## alpha-aluminum(III) oxide, F in an interstitial position, charge state +1
GGA-PBEsol results
dNN(F–Al): 1.82 Å
F–Al stretching force constant for the nearest Al atom: 6.7 eV/Å²
F–Al distance to the 2nd nearest Al atom: 1.91 Å
k_stretch(F–Al) for the 2nd closest Al atom to F: 2.6 eV/Å²
dNN(F–O): 2.09 Å
F–O stretching force constant for the nearest O atom: 6.5 eV/Å²